Simulation summary

gas-phase dissociation MnCp(CO)(CNMe) → Mn(CO)(CNMe) + Cp, CNMe: methyl isocyanide by ωB97M-V//ωB97X-D3(BJ) (remark: not checked against measurements; a ground state's spin is unsure) -> D_0 3.74 eV